r2SCAN+rVV10 run on trigonal Si2Bi2Se (space group No. 147) finished: volume per atom = 28 Å³/atom
r2SCAN run on Sc6MnNi (space group Imm2) finished: volume per atom = 21 Å³/atom
r2SCAN run on LaMoN3 (space group Ama2) finished: total magnetic moment per atom = 0.0 μB per atom
r2SCAN run on monoclinic CaZr5C3 (space group No. 11) (remark: the magnetic order is undecided) finished: Fermi-level spin polarization magnitude = 2 %